Within DFT-PBEsol, Mg5TiGa2 (space group C222) is found to have a formation energy from the elements of 0.0 eV/atom.